Calculated properties

NaI (R-3m, rhombohedral), temperature: 200; Boltzmann equation in PET-MAD, on a structure that the potential relaxed and DFT didn't; κ_C/(κ_P + κ_C) at 200 K (phonon BTE, ML potential) 6 %; proportion of heat-carrying phonon scattering due to 4-phonon interactions at 200 K (Peierls-Boltzmann equation, machine-learning force field) 16 %; phonon mean free path at 50% cumulative lattice thermal conductivity at 200 K (BTE, machine-learning potential) 18.2 nm
BiScS3 (Pnma, orthorhombic), temperature: 200; Boltzmann equation in PET-MAD, on a structure that the potential relaxed and DFT didn't; κ_C/(κ_P + κ_C) at 200 K (phonon BTE, ML potential) 30 %; proportion of heat-carrying phonon scattering due to 4-phonon interactions at 200 K (Peierls-Boltzmann equation, machine-learning force field) 12 %; phonon mean free path at 50% cumulative lattice thermal conductivity at 200 K (BTE, machine-learning potential) 2.5 nm
ordered Rb0.5Na0.5I (R-3m, rhombohedral), temperature: 200; Boltzmann equation in PET-MAD, on a structure that the potential relaxed and DFT didn't; κ_C/(κ_P + κ_C) at 200 K (phonon BTE, ML potential) 7 %; proportion of heat-carrying phonon scattering due to 4-phonon interactions at 200 K (Peierls-Boltzmann equation, machine-learning force field) 16 %; phonon mean free path at 50% cumulative lattice thermal conductivity at 200 K (BTE, machine-learning potential) 8.7 nm
HgSO4 (Pmn2_1, orthorhombic), temperature: 200; Boltzmann equation in PET-MAD, on a structure that the potential relaxed and DFT didn't; κ_C/(κ_P + κ_C) at 200 K (phonon BTE, ML potential) 19 %; proportion of heat-carrying phonon scattering due to 4-phonon interactions at 200 K (Peierls-Boltzmann equation, machine-learning force field) 23 %; phonon mean free path at 50% cumulative lattice thermal conductivity at 200 K (BTE, machine-learning potential) 4.3 nm
CuHgSBr (Pna2_1, orthorhombic), temperature: 200; Boltzmann equation in PET-MAD, on a structure that the potential relaxed and DFT didn't; κ_C/(κ_P + κ_C) at 200 K (phonon BTE, ML potential) 19 %; proportion of heat-carrying phonon scattering due to 4-phonon interactions at 200 K (Peierls-Boltzmann equation, machine-learning force field) 16 %; phonon mean free path at 50% cumulative lattice thermal conductivity at 200 K (BTE, machine-learning potential) 17.9 nm